DFT results

Compound; Space group; System; Theory; Remark; Result
monoclinic (P21/c) Hf0.5Zr0.5O2 with Ag on 6.25% of the cation sites and compensating vacancies on 4.69% of the O sites; -; stress-free, one quasi-random Hf15Zr15Ag2O61 cell; r²SCAN+rVV10; -; "density 7.808 g/cm³; effective polar phonon frequency 345 cm-1"
CuAl2; I4/mcm, #140; randomly distributed substitutional Ru on Cu sites, concentration 9% on the copper sublattice, 2.9 per 100 sites overall; PBEsol; -; "density 4.59 g/cm³; volume change from the perfect crystal with as many sites (uncertain by 0.5 points or more) 0.6 %"
Ce-substituted wurtzite ZnO (cation-site fraction 2.08%) with compensating cation vacancies (cation-site fraction 2.08%); -; unstressed, disorder represented by a single Zn46CeO48 quasirandom cell; r²SCAN+rVV10; -; "density 5.782 g/cm³; effective polar phonon frequency (perpendicular to c) 341 cm-1; effective polar phonon frequency (along c) 366 cm-1"
solid Al(C4H11N)(StBu)3 (C4H11N has SMILES CCN(C)C); -; molecular crystal, space group Pbca, 8 formula units per primitive cell; rev-vdW-DF2; -; "density 1.163 g/cm³; shortest lattice constant 11.519 Å; middle lattice constant 16.460 Å; longest lattice constant 22.142 Å"
monoclinic (P21/c) HfO2 with Tb on 6.25% of the cation sites and compensating vacancies on 1.56% of the O sites; -; stress-free, one quasi-random Hf30Tb2O63 cell; r²SCAN+rVV10; -; "density 9.959 g/cm³; effective polar phonon frequency 341 cm-1"
solid Yb2(dme)2(C3HF6O)6 (C3HF6O has SMILES [O-]C(C(F)(F)F)C(F)(F)F); -; ordered model of a disordered molecular solid, P21/c symmetry, primitive-cell Z = 2; rev-vdW-DF2; -; "density 2.313 g/cm³; lattice constant along the unique axis 18.069 Å"
Ir; Fm-3m, #225; randomly distributed substitutional S on Ir sites, concentration of 12.0 per 100 host sites; PBEsol; "many defects may have changed form on relaxing; not fully relaxed"; "density 20.0 g/cm³; volume change from the perfect crystal with as many sites (uncertain by 0.5 points or more) 2.0 %"
Al3Sc; Pm-3m, #221; randomly distributed substitutional Zn on Al sites, concentration 4% on the aluminum sublattice, 2.9 per 100 sites overall; PBEsol; -; "density 3.21 g/cm³; volume change from the perfect crystal with as many sites (uncertain by 0.5 points or more) -0.4 %"
solid Sr(C2H12B2N)2(dme) (C2H12B2N has SMILES [BH3-][N+]([BH3-])(C)C); -; hypothetical P-1 molecular crystal with 4 formula units in the primitive cell, packing taken from the Ca analog; rev-vdW-DF2; -; density 1.132 g/cm³
solid Gd(C9H15O2)3(phen) (C9H15O2 has SMILES CC(C)C(=O)C=C([O-])C(C)C); -; hypothetical P21/c molecular crystal with 4 formula units in the primitive cell, packing taken from the Dy analog; rev-vdW-DF2; -; "density 1.393 g/cm³; lattice constant along the unique axis 24.040 Å"
hydrogenated amorphous carbon (a-C:H) with 36% H; -; -; r²SCAN+rVV10; the glass is a bond-switching model; density 1.75 g/cm³
Ru; P6_3/mmc, #194; randomly distributed substitutional Ar on Ru sites, concentration of 6.2 per 100 host sites; PBEsol; -; "density 11.8 g/cm³; volume change from the perfect crystal with as many sites (uncertain by 0.5 points or more) 3.2 %"
HfO2:(Al,Mo) in the polar Pca2₁ phase, on 12.5% and 6.25% of cation sites respectively; -; unstressed, disorder represented by a single Hf26Al4Mo2O64 quasirandom cell; r²SCAN+rVV10; -; "density 9.452 g/cm³; effective polar phonon frequency 291 cm-1"
solid Fe(C12H12) (C12H12 has SMILES c1c[cH-]c(CCc2ccc[cH-]2)c1); -; Pbca molecular crystal, 8 f.u. per primitive cell; rev-vdW-DF2; -; "density 1.616 g/cm³; shortest lattice constant 7.362 Å; middle lattice constant 12.277 Å; longest lattice constant 19.286 Å"
Al-substituted wurtzite ZnO (cation-site fraction 4.17%) with compensating cation vacancies (cation-site fraction 2.08%); -; unstressed, disorder represented by a single Zn45Al2O48 quasirandom cell; r²SCAN+rVV10; -; "density 5.607 g/cm³; effective polar phonon frequency (perpendicular to c) 401 cm-1; effective polar phonon frequency (along c) 383 cm-1"
solid C6H12BNO3 (SMILES C1C[N+]23CCO[B-]2(O1)OCC3); -; molecular crystal, space group Pca21, 4 formula units per primitive cell; rev-vdW-DF2; -; "density 1.493 g/cm³; shortest lattice constant 6.511 Å; middle lattice constant 9.570 Å; longest lattice constant 11.205 Å; lowest optical phonon wavenumber at Γ 37 cm-1"
monoclinic (P21/c) HfO2 with La on 6.25% of the cation sites and W on 3.12% of the cation sites; -; stress-free, one quasi-random Hf29La2WO64 cell; r²SCAN+rVV10; -; "density 9.899 g/cm³; effective polar phonon frequency 328 cm-1"
TiSi2; Fddd, #70; randomly distributed substitutional Mg on Ti sites, concentration 19% on the titanium sublattice, 6.2 per 100 sites overall; PBEsol; -; "density 3.90 g/cm³; volume change from the perfect crystal with as many sites (uncertain by 0.5 points or more) 2.7 %"
ZrO2:(Si,Ti) in the polar Pca2₁ phase, on 3.12% and 3.12% of cation sites respectively; -; unstressed, disorder represented by a single Zr30SiTiO64 quasirandom cell; r²SCAN+rVV10; the polar phase is strongly distorted; "density 5.873 g/cm³; effective polar phonon frequency 223 cm-1"
VSi2; P6_222, #180; random distribution of interstitial oxygen, 12.2 per 100 host sites, ferromagnetic initial configuration; PBEsol; the interstitials may not be on their most stable site; "density 4.56 g/cm³; volume change from the perfect crystal with as many sites (uncertain by 0.5 points or more) 9.7 %"
monoclinic (P21/c) Hf0.25Zr0.75O2 with Ba on 3.12% of the cation sites and compensating vacancies on 1.56% of the O sites; -; stress-free, one quasi-random Zr24Hf7BaO63 cell; r²SCAN+rVV10; -; "density 6.784 g/cm³; effective polar phonon frequency 340 cm-1"
tetragonal (P42/nmc) HfO2 with La on 3.12% of the cation sites and V on 3.12% of the cation sites; -; stress-free, one quasi-random Hf30LaVO64 cell; r²SCAN+rVV10; the tetragonal cell is distorted, and is tetragonal only on average; "density 10.157 g/cm³; effective polar phonon frequency 228 cm-1"
solid Mn(C5H4I)(CO)3 (C5H4I has SMILES Ic1cc[cH-]c1); -; molecular crystal, space group P212121, 4 formula units per primitive cell; rev-vdW-DF2; -; "density 2.367 g/cm³; shortest lattice constant 7.278 Å; middle lattice constant 10.670 Å; longest lattice constant 11.920 Å; lowest optical phonon wavenumber at Γ 28 cm-1"
solid C15H39N4SbSi3 (SMILES C[Si](C)(C)[N]1CCN2CC[N]([Si](C)(C)C)[Sb]1[N]([Si](C)(C)C)CC2); -; molecular solid, space group: R-3, formula units per primitive cell: 2; rev-vdW-DF2; -; "density 1.404 g/cm³; lattice constant a 16.061 Å; lattice constant c 15.295 Å; lowest optical phonon wavenumber at Γ 37 cm-1"
lutetium-doped tetragonal HfO2 (space group P42/nmc) with Lu on 6.25% of its cation sites and compensating vacancies on 1.56% of its O sites; -; -2% biaxial strain relative to the polar phase's (111) plane, lowest-energy orientation for this phase, one Hf30Lu2O63 SQS cell; r²SCAN+rVV10; the tetragonal cell is distorted, and is tetragonal only on average; "density 10.462 g/cm³; effective polar phonon frequency 241 cm-1"
holmium-doped tetragonal ZrO2 (space group P42/nmc) with Ho on 6.25% of its cation sites and compensating vacancies on 1.56% of its O sites; -; unstressed, disorder represented by a single Zr30Ho2O63 quasirandom cell; r²SCAN+rVV10; -; "density 6.274 g/cm³; effective polar phonon frequency 226 cm-1"
Cu; Fm-3m, #225; randomly distributed substitutional Cl on Cu sites, concentration of 12.0 per 100 host sites; PBEsol; "the lattice partly rebuilt itself on relaxing; a cell changed shape, which a film might not allow"; "density 7.72 g/cm³; volume change from the perfect crystal with as many sites (uncertain by 0.5 points or more) 14.8 %"
solid Pb(C11H21Si2)2 (C11H21Si2 has SMILES C[Si](C)(C)c1cc[c-]([Si](C)(C)C)c1); -; molecular solid, space group: P21/c, formula units per primitive cell: 4; rev-vdW-DF2; -; "density 1.440 g/cm³; lattice constant along the unique axis 20.998 Å"